Task: estimate the HSE06-D3(BJ)//r2SCAN+rVV10 result for the etch step (*O)2(*S)SiF + HF(g) + H2O(g) → (*O)2SiF2 + *SH + H2O(g) (HF breaking the Si-S back bond, with H2O as the proton's relay; S in place of one of the site's O neighbours) on (101) surface of α-cristobalite SiO₂ with a single-silanol density of 4.9 nm⁻² (1.63 nm² surface cell).
Answer: calculated gap of the thin slab with its surface states (before the step) 6.44 eV, highest occupied level of the slab (before the step, relative to vacuum) -7.88 eV, lowest unoccupied level of the slab (before the step, relative to vacuum) -1.44 eV, calculated gap of the thin slab with its surface states (at the transition state) 6.78 eV, calculated gap of the thin slab with its surface states (after the step, with any gaseous product gone) 6.42 eV and highest occupied level of the slab (after the step, with any gaseous product gone, relative to vacuum) -7.83 eV

Q: What does HSE06-D3(BJ)//r2SCAN+rVV10 give for the reaction O-H* + SiCl4 → O-SiCl3* + HCl (first ligand exchange) on Si(100)-(2×1), with one OH and one H on each dimer, and every OH on the same side of the row (1.18 nm² cell) (remark: its k-points omit Γ, so the gap may be too wide)?
A: The calculated gap of the thin slab with its surface states (before the step) is 1.99 eV, the highest occupied level of the slab (before the step, relative to vacuum) is -5.25 eV, the lowest unoccupied level of the slab (before the step, relative to vacuum) is -3.26 eV, the calculated gap of the thin slab with its surface states (at the transition state) is 1.99 eV, the calculated gap of the thin slab with its surface states (after the step, with any gaseous product gone) is 2.00 eV and the highest occupied level of the slab (after the step, with any gaseous product gone, relative to vacuum) is -5.44 eV.